Simulation summary

1. VWTi2C4 (R-3m, No. 166): r²SCAN electronic density of states near the Fermi level (within about 0.2 eV) 0.374 states/eV per atom
2. HfNbPtS6 (P3m1, No. 156), -4.5% biaxial strain in the (0001) plane: TASK electronic density of states near the Fermi level (within about 0.2 eV) 0.217 states/eV per atom
3. Co2AgNi5 (P2), +0.75% biaxial strain in the (001) plane: GGA-PBEsol electronic density of states near the Fermi level (within about 0.2 eV) 1.277 states/eV per atom, spin polarisation in the vicinity of the Fermi level -73.57 %, maximum local spin moment 1.720 μB, strain energy 1.478 meV atom⁻¹, average in-plane stress (σxx + σyy)/2 (tensile > 0) 2.976 GPa
4. Mn8O (Fm-3m, No. 225): GGA-PBEsol (remark: doubtful) electronic density of states near the Fermi level (within about 0.2 eV) 0.954 states/eV per atom, spin polarisation in the vicinity of the Fermi level 40.13 %, polycrystalline shear modulus in the Voigt-Reuss-Hill approximation 141.9 GPa, Young's modulus (Voigt–Reuss–Hill average) 353.2 GPa, elastic constant C11 374.0 GPa, elastic constant C12 158.1 GPa
5. CSi4 (Imm2, No. 44): GFN1-xTB (tight binding) (remark: doubtful: the k-mesh, or the interpolation on it, may be too coarse) electronic density of states near the Fermi level (within about 0.2 eV) 0.059 states/eV per atom
6. cubic Laves phase EuRh2, -3.6% biaxial strain in the (001) plane, other dimensions held: PBEsol+SOC electronic density of states near the Fermi level (within about 0.2 eV) 2.255 states/eV per atom, maximum local spin moment 6.343 μB, max. abs. orbital moment on a single atom 0.645 μB
7. Rb2Ga2PbSn (P4mm, No. 99): TM (remark: doubtful) electronic density of states near the Fermi level (within about 0.2 eV) 0.390 states/eV per atom
8. TiPt3Cu2 (Cmmm, No. 65): LDA electronic density of states near the Fermi level (within about 0.2 eV) 0.372 states/eV per atom